Simulation summary

[transition-state theory on r2SCAN+rVV10 with PBEsol's prefactor] one Ag adatom at the triangular-microfaceted B step of the Pt(111) surface (remark: this method missed its lab check on barriers; the slab's magnetism may be an artefact): terrace hopping rate per path at 25 °C = 2.2e+10 s⁻¹, terrace hopping rate per path at 100 °C = 5.2e+10 s⁻¹